Calculated properties

DFT-r2SCAN gives Rb3CaMg2F9 (P-3m1) a DOS effective mass m_d* of the conduction band of 0.48 m₀, a CB effective density of states at 300 K of 8.5e+18 cm⁻³, an energy separation between the two lowest conduction bands of 1.66 eV, a hole mass of 5.2 m₀, a density-of-states mass m_d* for holes of 16 m₀ and an effective density of states at the valence band edge at 300 K of 1.6e+21 cm⁻³.
r2SCAN with spin–orbit coupling gives AlGaAg2Se4 (I-4, no. 82) a spin-orbit splitting energy Δ_0 of the valence band of 0.21 eV, a SOC-induced valence-band spin splitting of 33 meV, an α (VB spin splitting) of 0.37 eV Å and an energy separation of the spin-split conduction bands of 0.00 meV.